First-principles data

r2SCAN gives RhEr2Si3 [Fddd, No. 70] (remark: 4f moments left out) a magnetic moment of 0.00 μB/atom.

r2SCAN gives niobium diphosphide (NbP2) [C2/m, No. 12] a magnetic moment of 0.00 μB/atom.

r2SCAN gives CoMn3Si6 [P-4c2, No. 116] a magnetic moment of 0.20 μB/atom.

HSEsol predicts that Nb3Pb2AgO10 [Cm, No. 8] has a magnetic moment of 0.00 μB/atom.

r2SCAN predicts that Mg9In14GeS32 [P1] has a magnetic moment of 0.00 μB/atom.

HSE06 predicts that Ga2(CO3)3 [R-3c] has a magnetic moment of 0.00 μB/atom.

r2SCAN gives Cu6NiCo8 [P-3m1, No. 164] (remark: the magnetic order is undecided) a magnetic moment of 1.02 μB/atom.

r2SCAN+rVV10 gives Ta3CsTe3 [P63/m, No. 176] a magnetic moment of 0.00 μB/atom.

r2SCAN predicts that Au2Ta9 [P4/nmm, No. 129] has a magnetic moment of 0.00 μB/atom.

r2SCAN+rVV10 predicts that Y3AsSe3 [Pm-3m, No. 221] has a magnetic moment of 0.00 μB/atom.

r2SCAN+rVV10 predicts that Bi8Mo4O23(O2) [P1] has a magnetic moment of 0.00 μB/atom.

r2SCAN predicts that BeSiP2 [Cmmm, No. 65] has a magnetic moment of 0.00 μB/atom.